Calculated properties

We ran SevenNet-l3i5 (machine-learned potential) on hexagonal Hf2SrBaS6 (space group P-6m2) and found that its elastic tensor component C11 is 70.46 GPa, its elastic tensor component C12 is 35.85 GPa, its elastic tensor component C13 is 18.45 GPa, its elastic tensor component C33 is 109.6 GPa and its elastic tensor component C44 is -17.64 GPa.

When hexagonal CdRbCl3 (space group P63mc) is calculated with PET-OMAD-S+D3(BJ) (machine-learned potential), the elastic tensor component C11 is 39.68 GPa, the elastic tensor component C12 is 14.70 GPa, the elastic tensor component C13 is 10.60 GPa, the elastic tensor component C33 is 39.65 GPa and the elastic tensor component C44 is -6.77 GPa.

When tetragonal Nb2BiLiO6 (space group P4/mmm) is calculated with SevenNet-l3i5 (machine-learned potential) (remark: doubtful: the cell is unstable against strain in DFT), the elastic tensor component C11 is 319.4 GPa, the elastic tensor component C12 is 91.37 GPa, the elastic tensor component C13 is 89.08 GPa, the elastic tensor component C33 is 323.7 GPa and the elastic tensor component C44 is -2.00 GPa.

When trigonal GaScSb2 (space group P3m1) is calculated with LDA, the elastic tensor component C11 is 65.14 GPa, the elastic tensor component C12 is 33.01 GPa, the elastic tensor component C13 is 40.10 GPa, the elastic tensor component C33 is 90.46 GPa and the elastic tensor component C44 is 0.01 GPa.

When cubic Ga6Ca (space group Pm-3m) is calculated with PBEsol (remark: doubtful: the cell is unstable against strain in DFT), the elastic tensor component C11 is 96.97 GPa, the elastic tensor component C12 is 11.30 GPa and the elastic tensor component C44 is -15.40 GPa.

When FeBiAsS (space group P4/nmm) is calculated with SevenNet-l3i5 (machine-learned potential), the elastic tensor component C11 is 166.6 GPa, the elastic tensor component C12 is 107.3 GPa, the elastic tensor component C13 is 130.7 GPa, the elastic tensor component C33 is 227.5 GPa and the elastic tensor component C44 is 22.81 GPa.

We ran MACE-MPA-0 (machine-learned potential) on tetragonal TiMgO3 (space group P4mm) (remark: doubtful: the cell is unstable against strain in DFT) and found that its elastic tensor component C11 is 151.3 GPa, its elastic tensor component C12 is 30.45 GPa, its elastic tensor component C13 is 20.32 GPa, its elastic tensor component C33 is 49.28 GPa and its elastic tensor component C44 is -91.92 GPa.

We ran PBE on Pb2SiO4 (space group I4/mmm) (remark: doubtful: the cell is unstable against strain in DFT) and found that its elastic tensor component C11 is 159.4 GPa, its elastic tensor component C12 is 85.70 GPa, its elastic tensor component C13 is 41.03 GPa, its elastic tensor component C33 is 53.34 GPa and its elastic tensor component C44 is -6.46 GPa.

We ran SevenNet-l3i5 (machine-learned potential) on rhombohedral HgNi4Mn2Ge (space group R-3m) and found that its elastic tensor component C11 is 205.9 GPa, its elastic tensor component C12 is 110.0 GPa, its elastic tensor component C13 is 81.39 GPa, its elastic tensor component C33 is 158.0 GPa and its elastic tensor component C44 is 25.39 GPa.

We ran PET-OMat-S (machine-learned potential) on ZrH2 (space group I4/mmm) (on the lattice of TiH2) and found that its elastic tensor component C11 is 401.0 GPa, its elastic tensor component C12 is 281.2 GPa, its elastic tensor component C13 is 333.3 GPa, its elastic tensor component C33 is 274.9 GPa and its elastic tensor component C44 is 6.92 GPa.

When tetragonal HfGeO4 (space group P-4m2) is calculated with PBE (remark: doubtful: the cell is unstable against strain in DFT), the elastic tensor component C11 is 238.9 GPa, the elastic tensor component C12 is 259.6 GPa, the elastic tensor component C13 is 72.78 GPa, the elastic tensor component C33 is 179.0 GPa and the elastic tensor component C44 is -665.5 GPa.

We ran PET-OMat-S (machine-learned potential) on Cu2NiIn (space group F-43m) and found that its elastic tensor component C11 is 126.1 GPa, its elastic tensor component C12 is 128.7 GPa and its elastic tensor component C44 is 65.40 GPa.

We ran PBE on cubic Hg3Au (space group Pm-3m) (remark: doubtful: the cell is unstable against strain in DFT) and found that its elastic tensor component C11 is 49.74 GPa, its elastic tensor component C12 is 45.54 GPa and its elastic tensor component C44 is -18.22 GPa.

We ran rev-vdW-DF2 on GaN (space group P63/mmc) and found that its elastic tensor component C11 is 335.3 GPa, its elastic tensor component C12 is 214.9 GPa, its elastic tensor component C13 is 1.55 GPa, its elastic tensor component C33 is 20.08 GPa and its elastic tensor component C44 is -2.40 GPa.

We ran PET-MAD-S 1.6 (machine-learned potential) on tetragonal Sn4CsAs3 (space group P4/mmm) (remark: doubtful: it relaxed to a cell whose proportions differ from the given one's by over 8%) and found that its elastic tensor component C11 is 29.43 GPa, its elastic tensor component C12 is 34.05 GPa, its elastic tensor component C13 is 16.78 GPa, its elastic tensor component C33 is 34.70 GPa and its elastic tensor component C44 is 4.88 GPa.

We ran ADP (force field) on cubic Nb (space group Fm-3m) (remark: doubtful: the cell is unstable against strain in DFT) and found that its elastic tensor component C11 is 192.3 GPa, its elastic tensor component C12 is 256.5 GPa and its elastic tensor component C44 is 69.53 GPa.